Calculated properties

With r2SCAN+SOC, we obtain for a (100)-oriented TiZr5C6 surface (C2/m, No. 12) (film thickness 20.8 Å) a density of states within about 0.2 eV of the Fermi level of 0.121 states/eV per atom. Calculations on Zn13Ni (C2/m, No. 12) with DFT-PBEsol yield a density of states within about 0.4 eV of the Fermi level of 0.234 states/eV per atom, a shear modulus (Hill average) of 18.34 GPa, a Young's modulus (Hill average) of 51.36 GPa, a Poisson's ratio (Hill average) of 0.401, a longitudinal speed of sound in a polycrystal of 3.749 km/s and a transverse speed of sound in a polycrystal of 1.527 km/s. With DFT-r2SCAN, we obtain for neutral interstitial Zn in AlGa4Zn3Ca2 (P-4m2, No. 115) (pure-element reservoirs, 30-atom supercell) (remark: doubtful) a formation energy of 1.7 eV. With DFT (LDA), we obtain for Pd5Y2Ge2 (P4/mmm, No. 123) a volume of 17 Å³ per atom.